First-principles data

Q: What does r²SCAN give for Ag_Ge at the 30° Shockley partial in cubic Ge (germanium) (#227) (Burgers vector 1/6⟨112⟩, line along ⟨110⟩, glide plane (111), core structure: glide set, with its core atoms paired along the line, one defect per 16.1 Å of line) (remark: this method missed its lab check in Si)?
A: The segregation energy to the dislocation with E<sub>F</sub> at VBM + 0.09 eV, sign chosen so that positive means attraction is 1.26 eV and the segregation energy to the dislocation with E<sub>F</sub> at VBM + 0.23 eV, sign chosen so that positive means attraction is 1.30 eV.

Task: estimate the HSE06 on r2SCAN geometries result for interstitial Mo at the 90° Shockley partial in Si (Fd-3m) (Burgers vector 1/6⟨112⟩, line along ⟨110⟩, glide plane (111), core structure: glide set, with the single-period reconstruction, one defect per 15.4 Å of line) (remark: the same calculation in r2SCAN missed its lab check; the clean core has a lower form, which was corrected for).
Answer: segregation energy to the dislocation for charge state 0, sign chosen so that positive means attraction 0.63 eV and segregation energy to the dislocation for charge state +1, sign chosen so that positive means attraction 0.52 eV

Task: estimate the r²SCAN result for the In vacancy at the P core of the 30° Shockley partial in InP (F-43m) (Burgers vector 1/6⟨112⟩, line along ⟨110⟩, glide plane (111), core structure: glide set, with its core atoms paired along the line, one defect per 16.7 Å of line) (remark: this method missed its lab check in Si; includes the potential of a charged line, which depends on the cell; a neighbour fills the vacancy at the core or in the bulk).
Answer: segregation energy to the dislocation for charge state +1, sign chosen so that positive means attraction 0.91 eV and segregation energy to the dislocation for charge state -3, sign chosen so that positive means attraction 1.07 eV

Task: estimate the HSE06 on r2SCAN geometries result for Si substituting for Al at the As core of a 90° Shockley partial in cubic AlAs (aluminum arsenide) (#216) (Burgers vector 1/6⟨112⟩, line along ⟨110⟩, glide plane (111), core structure: glide set, with the double-period reconstruction, one defect per 16.1 Å of line) (remark: the same calculation in r2SCAN missed its lab check in Si; only the best place tried, as it's hardly bound or is repelled; includes the potential of a charged line, which depends on the cell).
Answer: segregation energy to the dislocation for charge state +1, sign chosen so that positive means attraction 0.02 eV

Q: What does HSE06 on r2SCAN geometries give for Sc substituting for Si at the Si core of a 30° Shockley partial in cubic SiC (silicon carbide) (#216) (Burgers vector 1/6⟨112⟩, line along ⟨110⟩, glide plane (111), core structure: glide set, with its core atoms paired along the line, one defect per 12.3 Å of line) (remark: the same calculation in r2SCAN missed its lab check in Si)?
A: The segregation energy to the dislocation with E<sub>F</sub> at VBM + 0.77 eV, sign chosen so that positive means attraction is 2.48 eV and the segregation energy to the dislocation with E<sub>F</sub> at VBM + 2.23 eV, sign chosen so that positive means attraction is 1.17 eV.

Q: What does HSE06 on r2SCAN geometries give for Zn substituting for Ga at the Ga core of a 30° Shockley partial in cubic GaP (gallium phosphide) (#216) (Burgers vector 1/6⟨112⟩, line along ⟨110⟩, glide plane (111), core structure: glide set, with its core atoms paired along the line, one defect per 15.4 Å of line) (remark: the same calculation in r2SCAN missed its lab check in Si; only the best place tried, as it's hardly bound or is repelled; includes the potential of a charged line, which depends on the cell)?
A: The E<sub>b</sub> to the dislocation (E<sub>b</sub> > 0 attractive), E<sub>F</sub> at midgap, q<sub>core</sub> = +1, q<sub>bulk</sub> = -1 is 0.19 eV.